With transition-state theory on HSE06-D3(BJ)//r²SCAN+rVV10 with a ωB97M-V cluster correction, we obtain for the reaction GeCl4(g) → GeCl3* + Cl* (dissociative adsorption) at the two atoms of the upper terrace's last dimer (bare Si and bare Si) on otherwise H-terminated Si(001)-(2×1) with rebonded SB steps (A = 4.73 nm² per surface cell) (remark: r2SCAN+rVV10 missed its lab check on barriers) a log10 of the rate constant of crossing the barrier in s⁻¹ (from the adsorbed state, 800 °C) of 11.0 and a log10 of the rate constant of crossing the barrier in s⁻¹ (from the adsorbed state, 1000 °C) of 11.2. Calculations on the reaction O-Cu(hfac)* + H2 → O-CuH* + Hhfac (co-reactant's ligand exchange; following O-H* + Cu(hfac)2 → O-Cu(hfac)* + Hhfac; the grafted Cu is bonded to one O of the surface) on low-cristobalite SiO₂(101) with 4.9 single silanol groups per square nanometre (A = 1.63 nm² per surface cell) with transition-state theory on ωB97M-V//r²SCAN+rVV10 (remark: r2SCAN+rVV10 missed its lab check on barriers; the products lie above the transition state) yield a log10 of the rate constant of crossing the barrier in s⁻¹ (from the adsorbed state, 300 °C) of -0.1 and a log10 of the rate constant of crossing the barrier in s⁻¹ (from the adsorbed state, 400 °C) of 1.5. With transition-state theory on HSE06-D3(BJ)//r²SCAN+rVV10, we obtain for the reaction SiHCl2* → SiHCl* + Cl* (decomposition of an adsorbed fragment; the group's Cl moves to a surface Ge atom that is three or more bonds from its site, and its Si atom bonds to a surface Ge atom that is two bonds from its site) at the two atoms of one dimer (Ge-SiHCl2 and Ge-H) on Ge-terminated Si(001)-(2×1), clean apart from the reaction site, with Ge as the top atomic layer (A = 2.36 nm² per surface cell) (remark: r2SCAN+rVV10 missed its lab check on barriers; the reference surface relaxed to a lower form) a log10 of the rate constant of crossing the barrier in s⁻¹ (400 °C) of 6.3 and a log10 of the rate constant of crossing the barrier in s⁻¹ (600 °C) of 7.7. With transition-state theory on HSE06-D3(BJ)//r²SCAN+rVV10 with a CCSD(T) cluster correction, we obtain for the etch step (*N)2(*NH)Si(OH) + HF(g) + NH3(g) → (*N)2SiF(OH)···*NH2 + NH3(g) (HF adding across the Si-N back bond (to *NH), with NH3 as the proton's relay) on OH/NH-terminated β-Si₃N₄(0001) (6.0 OH/nm², 6.0 NH/nm²) (simulation cell of 1.50 nm²) (remark: r2SCAN+rVV10 missed its lab check on barriers; a higher saddle may lie on the way; a lower path may exist; a proton is already shared or passed in the adsorbed state; the products lie above the transition state; the saddle covers only a later part of the step; the surface is metastable, as it has a lower form) a log10 of the rate constant of crossing the barrier in s⁻¹ (from the adsorbed state, 25 °C) of -14.1, a log10 of the rate constant of crossing the barrier in s⁻¹ (from the adsorbed state, 250 °C) of -2.4 and a log10 of the rate constant of crossing the barrier in s⁻¹ (from the adsorbed state, 600 °C) of 3.8.